DFT results

crystal	case	method	remark	result
B on Si's site with added H near the interface of pseudomorphic Si0.75Ge0.25 on Si(001)	at a depth of 7.5 Å in the Si from interface 1	HSE06	one site in one model; one charge is only metastable; the passivant doesn't stay bonded at the defect; this method missed its lab check	0/-1 trap level above the Si0.75Ge0.25 valence band edge 1.67 eV; 0/-2 trap level above the Si0.75Ge0.25 valence band edge 1.06 eV
interstitial O near SiO2 on Si-strained Si0.75Ge0.25(001)	1.8 Å inside the Si0.75Ge0.25 from interface no. 1, bonded to 2 Si for the 0 charge state, to 2 Si for the -2 charge state	TASK	one site in one model; one charge is only metastable; its rebonding leaves an atom further out short of a bond; its depth differs with its charge; the same calculation in HSE06 missed its lab check	-1/-2 trap level above the Si0.75Ge0.25 valence band edge 0.95 eV